DFT results

Within r2SCAN, an O atom (bonded to 3 Ga; 2.50 Å from the defect) at interstitial H (charge +1; as a hydroxyl; nearest metals Ga at 2.2 Å, Ga at 2.3 Å, Ga at 2.6 Å, Ga at 2.9 Å and Ga at 2.9 Å) in amorphous Ga2O3 (remark: not checked against measurements; a learned potential made the glass; includes a lasting rearrangement of the glass; without the cell's charged background, about 0.2 eV higher per unit of positive charge; with the core hole its sign may differ) is found to have an O 1s BE shift (initial state only) vs. mean O BE of the defect-free film of -0.35 eV and an initial-state O 1s core-level shift (CLS) from the same atom's binding energy in the pristine structure of -0.36 eV.